MoHO2I* → MoO2I* + H* on Mo(110) | harmonic transition-state theory on RPBE//rev-vdW-DF2 (remark: a bond is so stretched that an adsorbate may be little more than its pieces) | log10 of the backward rate constant in s⁻¹ (300 °C, per site at unit coverages): 8.0